DFT results

## orthorhombic Na2HgIn3 [Pmm2]
r2SCAN results
reflectance (450 nm): 63 %
reflectance (550 nm): 80 %
reflectance (633 nm): 81 %
reflectance (650 nm): 82 %

## Dy3Se4 [I-43d]
r2SCAN results
reflectance (450 nm): 26 %
reflectance (550 nm): 19 %
reflectance (633 nm): 22 %
reflectance (650 nm): 22 %

## Y3GaS2 [Immm]
r2SCAN results
reflectance (450 nm): 35 %
reflectance (550 nm): 40 %
reflectance (633 nm): 43 %
reflectance (650 nm): 43 %

## tetragonal SrLa5 [P4/mmm]
r2SCAN results
reflectance (450 nm): 66 %
reflectance (550 nm): 64 %
reflectance (633 nm): 64 %
reflectance (650 nm): 64 %

## orthorhombic ScMg2Ni [Cmcm]
r2SCAN results
reflectance (450 nm): 59 %
reflectance (550 nm): 62 %
reflectance (633 nm): 58 %
reflectance (650 nm): 59 %

## orthorhombic Ca4Cu3Ag [Pmm2]
r2SCAN results
reflectance (450 nm): 58 %
reflectance (550 nm): 71 %
reflectance (633 nm): 64 %
reflectance (650 nm): 64 %

## VMnRu2 [P4/mmm]
r2SCAN results
reflectance (450 nm): 65 %
reflectance (550 nm): 65 %
reflectance (633 nm): 66 %
reflectance (650 nm): 65 %

## Ba2MgPd3As4 [P-4m2]
r2SCAN results
reflectance (450 nm): 30 %
reflectance (550 nm): 24 %
reflectance (633 nm): 39 %
reflectance (650 nm): 41 %